DFT results

* Ba3AuO4 (Pmma), neutral O vacancy: r²SCAN+rVV10 change of the net moment by a vacancy 0.00 μB
* Mg₂Sr₂Li₂SiTeSe₂ (P3̄m1, trigonal), neutral tellurium vacancy defect: DFT (r2SCAN) change of the net moment by a vacancy 0.00 μB
* Sr₃NaSiS₃ (I4̄3m, cubic), neutral sulfur vacancy defect: DFT (r2SCAN) change of the net moment by a vacancy 0.00 μB
* CaTl₂Te₂ (R3̄m, rhombohedral), neutral calcium vacancy defect: r²SCAN+rVV10 change of the net moment by a vacancy 0.00 μB
* GaAlB₂O₆ (R3̄, rhombohedral), neutral oxygen vacancy defect: r²SCANh change of the net moment by a vacancy 0.00 μB
* Ga₂Cu₂Li₄Cs₄Se₅S₃ (P1, triclinic), neutral gallium vacancy defect: DFT (r2SCAN) (remark: unsure) change of the net moment by a vacancy 0.00 μB
* CaLi₂O₂ (P3̄m1, trigonal), neutral oxygen vacancy defect: DFT (r2SCAN) change of the net moment by a vacancy 0.00 μB
* ordered CaTe₀.₅Se₀.₅ (R3̄m, rhombohedral), neutral selenium vacancy defect: r²SCAN+rVV10 change of the net moment by a vacancy 0.00 μB
* W₂RuSe₄ (P1̄, triclinic), neutral tungsten vacancy defect: r²SCAN+rVV10 change of the net moment by a vacancy 0.00 μB
* TaRuSr₂O₆ (P2₁/c, monoclinic), neutral oxygen vacancy defect: DFT (r2SCAN) change of the net moment by a vacancy 0.00 μB
* Pt₂Ni₄Ta₃ (Immm, orthorhombic), neutral nickel vacancy defect: DFT (r2SCAN) change of the net moment by a vacancy 0.00 μB
* Sc3Mo4N8 (P63/mmc), neutral N vacancy: DFT (r2SCAN) change of the net moment by a vacancy 0.00 μB